Simulation summary

When Li8WSe3O16 [P2] is calculated with evGW0@PBEsol, the theoretical smallest direct gap is 5.474 eV and the median energy of the optical transitions is 12.66 eV.
We ran PBEsol+D3 on AuGaTeSe [P4mm] (remark: doubtful: it includes the strain energy of another functional's geometry) and found that its energy of formation is -0.20 eV per atom.
We ran OFR2 on RbMgCuTe2 [I-4m2] (+2% [110] uniaxial strain) and found that its energy relative to the unstrained cell is 0.930 meV/atom and its uniaxial stress, positive in tension is 0.471 GPa.
We ran HSE06 on Au3Sc3S3Te2Se [Cm] and found that its volume is 23.8 Å³ per atom.